First-principles data

| formula | symmetry | system | functional | remark | result |
|---|---|---|---|---|---|
| Au$_{6}$CuInSn$_{8}$ | No. 164 | point defect Bi$_{Sn}$ (site 2 of 4), 1 of 24 replaced | BLYP | doubtful | density of states N(E) averaged over approximately E$_{F}$ ± 0.4 eV 0.363 states/eV per atom |
| AuBa$_{2}$Zn$_{3}$ | No. 69 | neutral point defect V$_{Au}$, simulation box of 36 atoms | DFT-HSE06 | - | density of states N(E) averaged over approximately E$_{F}$ ± 0.4 eV 0.625 states/eV per atom |
| O$_{12}$Se$_{4}$TeTi | No. 2 | - | mBEEF | doubtful: it includes the strain energy of another functional's geometry | formation energy per atom -1.33 eV per atom |
| MnPt5Ni6 | Cmmm | - | DFT-r2SCAN | doubtful | formation energy per atom -0.19 eV per atom |
| ordered Mg$_{0.5}$Hg$_{0.5}$S(010) slab | No. 33 | thickness t = 4.1 Å | AM05 | - | calculated minimum direct band gap 2.775 eV |
| Ba$_{6}$Ga$_{2}$O | No. 14 | point defect Cs$_{Ba}$ (site 1 of 3), 1 of 24 replaced | DFT-PBEsol | - | density of states N(E) averaged over approximately E$_{F}$ ± 0.4 eV 0.931 states/eV per atom |
| Ag$_{9}$Ga$_{2}$Sn | No. 123 | neutral point defect V$_{Ag}$ (site 2 of 4), 24-atom supercell, referenced to the pure elements | DFT-r2SCAN | doubtful | formation enthalpy 0.49 eV |
| AsAuZr$_{4}$(101) slab | No. 124 | thickness t = 4.2 Å | DFT-PBEsol | - | density of states N(E) averaged over approximately E$_{F}$ ± 0.2 eV 1.121 states/eV per atom |
| CaRu2As2 | I4/mmm | (100) surface, 6.2 Å film | DFT-HSE06 | doubtful: it includes the strain energy of another functional's geometry | surface energy σ 1.62 J m⁻² |
| CaGe$_{2}$O$_{5}$ | No. 55 | - | vdW-DF-C09 | doubtful: it includes the strain energy of another functional's geometry | formation energy per atom -2.24 eV per atom |
| IrSiTi | No. 62 | point defect Cr$_{Ti}$, 1 of 8 replaced | DFT-r2SCAN | - | a 6.242 Å; b-axis lattice constant 3.852 Å; c-axis length 7.191 Å; average distance from the dopant site to its 11 nearest neighbors 2.798 Å; relative change in mean atomic volume -0.319 % |
| rutile-type O$_{2}$Ru | - | point defect S$_{O}$, 1 of 16 replaced | DFT-r2SCAN | - | ΔE$_{sub}$ 2.56 eV |